First-principles data

According to r2SCAN+rVV10, layered hexagonal (held flat) AlN with Ca on 16.7% of the cation sites and Hf on 16.7% of the cation sites (clamped to the wurtzite phase's (0001) plane at +1% biaxial strain, one quasi-random Al32Ca8Hf8N48 cell) has a mean Al charge state from Bader partitioning, positive for electron loss of 2.50 e, a mean Ca charge state from Bader partitioning, positive for electron loss of 1.38 e, a mean Hf charge state from Bader partitioning, positive for electron loss of 2.32 e and a mean N charge state from Bader partitioning, positive for electron loss of -2.29 e.